DFT results

formula, symmetry, system, functional, remark, result
single Mo adatom on α-cristobalite SiO2(101) with 4.9 Si-H per nm², -, not reacted with the substrate, HSE06+D3(BJ)//r2SCAN+rVV10, the same calculation in r2SCAN+rVV10 missed its lab check; rests on an intact structure that is metastable against reacting with the surface, binding energy relative to the free atom (positive = bound) 0.38 eV
[Fe(NH₃)₂(H₂O)₄]³⁺ + NH₃ ⇌ [Fe(NH₃)₃(H₂O)₃]³⁺ + H₂O in water, -, -, PBE0-D3(BJ)/SMD//B3LYP-D4 with 12 explicit outer waters, the same calculation in ωB97M-V/SMD missed its lab check; the method's mean absolute error on like measurements is 2.2 log units, log10 of the complex formation constant at 25 °C 1.5
gaseous SeH(CF3), -, name: hydrido(trifluoromethyl)selenium, ωB97M-V//ωB97X-D3(BJ), -, Se(4p) character of the attached electron's orbital at the anion's equilibrium geometry 52 %; C(2s) character of the attached electron's orbital at the anion's equilibrium geometry 18 %; C(2p) character of the attached electron's orbital at the anion's equilibrium geometry 14 %; F(2p) character of the attached electron's orbital at the anion's equilibrium geometry 9 %; fraction of the relaxed anion's excess-electron orbital outside the occupied free-atom shells 7 %; RMS radius of the excess-electron orbital in the relaxed anion 2.0 Å
tantalum carbide, "Fm3̄m, cubic", "B interstitial, most stable position, B coordination: 3 C + 1 Ta, B precursor: B₂H₆, by-product: H₂", RPBE on rescaled r2SCAN geometries, not checked against measurements, energy of solution ΔE_sol (ZPE not included) 3.88 eV; impurity solution energy after r2SCAN zero-point correction 3.59 eV